[DFT-PBEsol] Ca2Cu4Te3Se (Cm): computed smallest direct gap = 0.580 eV
[DFT-HSE06] InAgGeSe4 (I-4): computed smallest direct gap = 1.906 eV
[SCAN0] ordered Cd0.25Mg0.75O (P-4m2): computed smallest direct gap = 4.284 eV
[DFT-HSE06] Pb2SrHf2O7 (I4/mmm): computed smallest direct gap = 3.593 eV